DFT results

tetragonal La$_{2}$Cu$_{2}$Ag [I4/mmm, No. 139] by DFT (PBE) => mean atomic volume 23.7 Å^3/atom
hexagonal Zr$_{3}$W$_{2}$Ga$_{3}$B [P6$_{3}$/mcm, No. 193] by DFT (r2SCAN) => magnetic moment 0.00 Bohr magnetons per atom